Computed values

La₃FeC₃(001) surface (space group Cmcm, #63), 13.6 Å film
functional: DFT-PBEsol
work function: 2.8 eV

BaThSb₂(112̄0) surface (space group R3̄m, #166), 9.2 Å film
functional: MACE-MPA-0 (machine-learned potential)
surface energy: 0.7 J/m²

V₂ZnN(112̄0) surface (space group R3̄m, #166), 4.3 Å film
functional: SG4
work function: 3.8 eV

Ti₃Ni₂Au₃ (space group P6̄2m, #189), mercury substitutional on gold (Hg_Au), 1 in 9
functional: DFT-r2SCAN
average DOS within approximately ±0.4 eV of the Fermi level: 0.815 states/eV per atom